DFT results

crystal  functional  remark  result
P-3m1 SiTe2(0001) on Cmc21 WP2(111)  r2SCAN+rVV10  -  W_sep 1.09 J m⁻²; shortest interatomic distance across the interface 2.59 Å; Φ(film) − Φ(substrate) 0.56 eV
CrB(010)/cubic SrZrO3(100) interface  r2SCAN+rVV10  -  shortest interatomic distance across the interface 2.02 Å; interface dipole potential 1.19 eV
In0.25Al0.3125Ga0.4375N/In0.0625Al0.625Ga0.3125N heterostructure, (0001) orientation, at the in-plane lattice constant of ZnO  HSE06 + spin-orbit coupling  this method failed a lab check: barrier for holes  VBO (first layer − the second layer) 0.273 eV
Fe3Al on a-Al2O3  r2SCAN with HSE06 band edges  a learned potential made the glass; doubtful  hole injection barrier 4.281 eV